DFT results

indium zinc oxide (amorphous, 1 In per 2 Zn), Zn atom (bonded to 5 O; to 4 O without the defect; 3.31 Å from the defect) at an O vacancy (charge +2; the missing O was bonded to 1 In and 3 Zn; nearest metals Zn at 2.0 Å, Zn at 2.2 Å, In at 2.4 Å, Zn at 2.7 Å and Zn at 3.3 Å) | HSE06 on r2SCAN geometries (remark: such values missed their lab check; a learned potential made the glass; includes a lasting rearrangement of the glass) | quadrupole coupling C_Q of ⁶⁷Zn: 20.1 MHz
3C-silicon carbide, vacancy on C's site, charge +2, no free-carrier scattering, 1e20 defects/cm³ | r2SCAN + T-matrix and Boltzmann transport (remark: this method missed its lab check on dopants that give free carriers; the defect's scattering is probably a little low; a lower structure may have been missed; this charge state may not be the stable one) | mean phonon-defect scattering rate (2 THz): 0.33 ns⁻¹ | mean phonon-defect scattering rate (3 THz): 2.2 ns⁻¹ | mean phonon-defect scattering rate (4 THz): 11 ns⁻¹ | mean phonon-defect scattering rate (6 THz): 330 ns⁻¹ | mean phonon-defect scattering rate (8 THz): 120 ns⁻¹ | mean phonon-defect scattering rate (12 THz): 95 ns⁻¹
a free-standing (-111) film of 6 cation layers cut from monoclinic (P21/c) ZrO2, bare, doped with 1 Sr for Zr and 1 O vacancy per 44 Å² cell, dopants in the outermost cation layer | PBEsol on r2SCAN+rVV10 geometries (remark: not checked against measurements) | solution energy (taking up rock-salt SrO and giving off monoclinic ZrO2): -0.898 eV per Sr | change on doping in the vacuum-level step (face near the dopants minus far face): -1.22 eV
the gas-phase ion-pair formation e⁻ + SiCl4 → SiCl3⁺ + Cl⁻ + e⁻ | CCSD(T)//ωB97X-D3(BJ) (remark: not checked against measurements) | thermochemical threshold energy at 0 K: 8.99 eV
gas-phase negative ion formation via e⁻ + AlH(SH) → Al(SH) + H⁻ | PBE0-D3(BJ)//ωB97X-D3(BJ) (remark: not checked against measurements) | thermochemical threshold energy at 0 K: 1.24 eV
melt-quenched amorphous InGaZnO4 (quench rate 270 K/ps), Ga atom (bonded to 4 O at 1.82 to 1.86 Å), defect-free, quenched sample 6 | HSE06 on r2SCAN geometries (remark: such values missed their lab check; a learned potential made the glass) | quadrupole coupling C_Q of ⁷¹Ga: 12.2 MHz
OH-terminated amorphous SiO2 (4.1 OH nm⁻²), band of the bend of OH bonded to Si (mixed with the Si-O stretch of OH bonded to Si; motion of the slab's own bonds; one mode per cell) at the reacting site after the step O-H* + Si(nPr)Cl3 → O-Si(nPr)Cl2* + HCl, 1.5 nm² cell | r2SCAN+rVV10 (remark: not checked against measurements; one small patch, and a learned potential made the glass; the product may have lower forms) | infrared intensity (per cell, field normal to the surface): 0.0 km/mol
amorphous In-Ga-Zn oxide (In:Ga:Zn = 2:1:1), O atom (bonded to 2 In, 1 Ga and 1 Zn; 3.22 Å from the defect) at interstitial H (charge -1; as H on metal; nearest metals Zn at 1.7 Å, In at 2.0 Å, Ga at 2.7 Å, In at 3.2 Å and In at 3.3 Å) | r2SCAN (remark: not checked against measurements; a learned potential made the glass; usually not the lowest form at this charge; without the cell's charged background, about 0.2 eV higher per unit of positive charge; with the core hole its sign may differ) | initial-state O 1s binding-energy shift (relative to its element's mean in the defect-free film): 0.37 eV | initial-state O 1s binding-energy shift (relative to the same atom without the defect): -0.01 eV
amorphous oxide with a metal composition of In:Ga:Zn = 2:1:2, metal with a share of the trapped electrons at an O vacancy holding one H (charge -1; with two electrons trapped on metals) | LAK ΔSCF on r2SCAN geometries (remark: not checked against measurements; a learned potential made the glass; without the cell's charged background, about 0.2 eV higher per unit of positive charge; most sites may ionize in a larger cell; some sites aren't minima in HSE06; some sites include a lasting rearrangement of the glass; most sites are probably less stable than at charge +1) | core-level Ga 2p binding-energy shift (relative to its element's mean in the defect-free film, mean over 5 sites where that is Ga): -0.52 eV | core-level Ga 2p binding-energy shift (relative to its element's mean in the defect-free film, lowest of 5 sites where that is Ga): -0.63 eV | core-level Ga 2p binding-energy shift (relative to its element's mean in the defect-free film, highest of 5 sites where that is Ga): -0.39 eV
Si2CN4 (silicon carbodiimide nitride) in Aea2, #41, As_Si center, with chemical potentials relative to the elements of 0 eV for As and -2.98 eV for Si | r2SCAN with HSE06 band edges + a polaron self-interaction correction (remark: the host itself is unstable; the chemical potentials are unsure; not checked against measurements) | formation energy with Fermi level at valence band top (charge 0): 2.39 eV
diamond cubic silicon in Fd-3m, #227, Ru_i center, charge +1, spin 1/2, about D2d symmetry, nucleus: Si with 4 Si at 2.35 Å, 5.95 Å from the atom with the most spin, mean of 4 alike | DD-PBE0 on HSE06 geometries (remark: the isotropic part lacks core polarization) | isotropic ²⁹Si hyperfine coupling a: -5.21 MHz | axial ²⁹Si hyperfine coupling b (A∥ = a + 2b): -0.79 MHz
a-HfO2 with a surface OH coverage of 6.7 per nm², chlorotrimethylsilane adsorbed, 1.19 nm² cell | transition-state theory on r2SCAN+rVV10 (remark: not checked against measurements; one patch of a glass that a learned potential made) | Arrhenius activation energy of molecular desorption (250 °C): 0.75 eV | log10 of the prefactor of molecular desorption in s⁻¹ (250 °C): 16.3 | log10 of the rate constant of molecular desorption in s⁻¹ (150 °C): 7.4 | log10 of the rate constant of molecular desorption in s⁻¹ (250 °C): 9.1 | log10 of the rate constant of molecular desorption in s⁻¹ (350 °C): 10.2 | log10 of the rate constant of molecular desorption in s⁻¹ (450 °C): 11.0
the aqueous equilibrium C6H11N3O2²⁺ ⇌ C6H10N3O2⁺ + H⁺, ligand, in any protonation state: L-histidinate | DLPNO-CCSD(T)/CBS//B3LYP-D4 plus ωB97M-V/SMD solvation with no outer waters and a literature proton hydration energy (remark: the same calculation in ωB97M-V/SMD missed its lab check; the method's mean absolute error on like measurements is 3.2 log units) | pKa at 25 °C: -0.2
Zr (zirconium) in P63/mmc, #194, vacancy-mediated migration of cobalt, on Zr's site, paired with a vacancy of Zr | r2SCAN (remark: not checked against measurements) | solute-vacancy binding energy (positive if they attract): 0.18 eV
ZrO2(-111) (monoclinic, hydroxylated, 4.5 bridging OH/nm²), band of the O-H stretch of OH bonded to two Zr (the lower in wavenumber of 2 such; one mode per cell) at the reacting site after the step O-H* + HfCl4 → O-HfCl3* + HCl, 1.3 nm² cell | rev-vdW-DF2 (remark: not checked against measurements; the product may have lower forms) | infrared intensity (per cell, field normal to the surface): 20 km/mol
Pd_1 on W(110), unreacted with the surface | PBEsol (remark: the same calculation in r2SCAN+rVV10 missed its lab check) | binding energy against the free atom (positive if bound): 5.03 eV